Q: What does r2SCAN meta-GGA give for Ta$_2$Nb$_2$CN$_3$ (Cm, no. 8) (uniaxial strain ∥ [100]: -3%, transverse dimensions constant) (remark: doubtful)?
A: The strain-induced change in total energy is 20.66 meV/atom.

Task: estimate the DFT (PBEsol) result for NbMo$_2$CrN$_2$ (P4mm, no. 99) (ε$_{biax}$ = +2% in the (001) plane).
Answer: strain-induced change in total energy 13.82 meV/atom and direction-averaged in-plane stress σ$_{ip}$ (positive for tension) 9.469 GPa

Q: What does DFT (PBEsol) give for Ga$_2$Te$_5$ (I4/m, no. 87) (+1% uniaxial deformation along [100])?
A: The strain-induced change in total energy is 0.350 meV/atom and the uniaxial stress (+ tensile, − compressive) is 0.432 GPa.

Task: estimate the DFT (PBEsol) result for HfAu5Zn4 (P4/mmm) (+1% biaxial strain in the (001) plane) (remark: doubtful).
Answer: strain-induced change in total energy 1.137 meV/atom

Task: estimate the DFT (PBEsol) result for Hf5Os4Co (P4/mmm) (+3% biaxial strain in the (001) plane, other dimensions held).
Answer: strain-induced change in total energy 46.67 meV/atom and direction-averaged in-plane stress σ$_{ip}$ (positive for tension) 14.25 GPa

Task: estimate the PET-OMat-S (machine-learned potential) result for ZrTi$_6$C$_2$N$_5$ (Cm, no. 8) (-3% uniaxial deformation along [010]).
Answer: strain-induced change in total energy 15.08 meV/atom and uniaxial stress (+ tensile, − compressive) -16.63 GPa

Task: estimate the EAM (force field) result for Ti$_4$CuAl (P4/mmm, no. 123) (ε$_{biax}$ = +1.5% in the (110) plane).
Answer: strain-induced change in total energy 2.492 meV/atom and direction-averaged in-plane stress σ$_{ip}$ (positive for tension) 1.554 GPa

Q: What does MACE-MPA-0 (machine-learned potential) give for layered perovskite Sr2MoO4 (I4/mmm) (+1.2% shear strain between [110] and [001])?
A: The strain-induced change in total energy is 0.306 meV/atom and the shear stress σ$_s$ is 0.554 GPa.

Q: What does EAM (force field) give for Ni$_2$PtAl$_3$ (P3m1, no. 156) (ε$_{biax}$ = +1% in the (10$\bar{1}$0) plane)?
A: The strain-induced change in total energy is 1.441 meV/atom and the direction-averaged in-plane stress σ$_{ip}$ (positive for tension) is 1.602 GPa.

Task: estimate the r2SCAN meta-GGA result for β-BBO (BaB$_2$O$_4$) (+2% uniaxial deformation along [0001]).
Answer: strain-induced change in total energy 0.780 meV/atom and uniaxial stress (+ tensile, − compressive) 0.881 GPa

Q: What does WC give for NbP2 (C2/m) (+2% biaxial strain in the (001) plane)?
A: The strain-induced change in total energy is 11.77 meV/atom and the direction-averaged in-plane stress σ$_{ip}$ (positive for tension) is 5.409 GPa.

Task: estimate the rev-vdW-DF2 result for Sb$_8$S$_9$ (R$\bar{3}$m, no. 166) (-0.8% uniaxial deformation along [1$\bar{1}$00]).
Answer: strain-induced change in total energy 0.340 meV/atom and uniaxial stress (+ tensile, − compressive) -0.529 GPa

Q: What does PET-OMAD-S (machine-learned potential) give for Hf$_2$Ti$_2$In (Pmmm, no. 47) (ε$_{biax}$ = -2% in the (001) plane)?
A: The strain-induced change in total energy is 6.648 meV/atom and the direction-averaged in-plane stress σ$_{ip}$ (positive for tension) is -2.668 GPa.

Q: What does DFT (PBEsol) give for Pd$_7$PbP$_2$ (I4/mmm, no. 139) ((001) biaxial strain, ε$_∥$ = +2.4%, ε$_⊥$ = 0)?
A: The strain-induced change in total energy is 20.96 meV/atom and the direction-averaged in-plane stress σ$_{ip}$ (positive for tension) is 8.428 GPa.

Q: What does PET-OMAD-S+D3(BJ) (machine-learned potential) give for TiSeS$_4$ (P2/m, no. 10) (ε$_{biax}$ = -1.2% in the (100) plane)?
A: The strain-induced change in total energy is 2.653 meV/atom and the direction-averaged in-plane stress σ$_{ip}$ (positive for tension) is -1.971 GPa.

Q: What does PBEsol+D3 give for Cd$_2$SSe (R$\bar{3}$m, no. 166) (shear strain of +3% between the [1$\bar{1}$00] and [11$\bar{2}$0] directions)?
A: The strain-induced change in total energy is 2.063 meV/atom and the shear stress σ$_s$ is 1.124 GPa.

Task: estimate the CHGNet 0.3.0 (machine-learned potential) result for AgGaTe2 (I-42d) (+0.5% uniaxial strain along [110]) (remark: doubtful: it relaxed to a cell whose proportions differ from the given one's by over 8%).
Answer: strain-induced change in total energy -0.002 meV/atom and uniaxial stress (+ tensile, − compressive) -0.002 GPa

Q: What does DFT (PBEsol) give for Cs$_2$TcF$_6$ (P$\bar{3}$m1, no. 164) (shear strain of +1.5% between the [1$\bar{1}$00] and [0001] directions)?
A: The strain-induced change in total energy is 0.132 meV/atom and the shear stress σ$_s$ is 0.146 GPa.

Q: What does PET-OMAD-S (machine-learned potential) give for Cd3HgS4 (Amm2) (-1.5% biaxial strain in the (010) plane)?
A: The strain-induced change in total energy is 3.026 meV/atom and the direction-averaged in-plane stress σ$_{ip}$ (positive for tension) is -1.230 GPa.

Task: estimate the rVV10 result for C$_6$H$_4$ClNO (P2$_1$, no. 4) (ε$_{biax}$ = +1% in the (100) plane).
Answer: strain-induced change in total energy 0.173 meV/atom and direction-averaged in-plane stress σ$_{ip}$ (positive for tension) 0.206 GPa

Q: What does MACE-MPA-0 (machine-learned potential) give for epsilon-Co (P4$_1$32, no. 213) (ε$_{biax}$ = -1.2% in the (001) plane)?
A: The strain-induced change in total energy is 3.238 meV/atom and the direction-averaged in-plane stress σ$_{ip}$ (positive for tension) is -3.952 GPa.

Task: estimate the DFT-LDA result for InGaMgO$_4$ (R3m, no. 160) (ε$_{biax}$ = -0.8% in the (0001) plane).
Answer: strain-induced change in total energy 1.532 meV/atom and direction-averaged in-plane stress σ$_{ip}$ (positive for tension) -2.455 GPa

Task: estimate the EAM (force field) result for L12 AuCu3 (Pm-3m) (+1.2% shear strain between [001] and [110]).
Answer: strain-induced change in total energy 0.455 meV/atom and shear stress σ$_s$ 0.934 GPa

Task: estimate the r2SCAN meta-GGA result for MgTiF$_6$ (P$\bar{3}$1c, no. 163) (-1.5% uniaxial deformation along [0001]).
Answer: strain-induced change in total energy 1.062 meV/atom and uniaxial stress (+ tensile, − compressive) -1.561 GPa